| Crystal | Symmetry | System | Method | Mean electron effective mass [m_e] |
|---|---|---|---|---|
| Se3Te2 | Cc | - | r²SCAN+D3(BJ) | 0.39 |
| SnSi2O6 | C222 | at 5 gigapascals | PBEsol | 0.63 |
| MgIn2Se2Te2 | C2 | - | LDA | 0.13 |
| Rb2NiBrCl2I | Amm2 | constrained to the Rb2PdBrCl2I lattice | HSE06 | 1.11 |